Simulation summary

formula  space group  system  theory  formation energy (EF = Eg/2) [eV]
hexagonal CdSe  P63mc, #186  O_Se, 2b position, (x, y, z) = (1/3, 2/3, 0.44), growth chemical potentials giving the defect its lowest E_form  r2SCAN+rVV10 with HSE06 band edges  0.68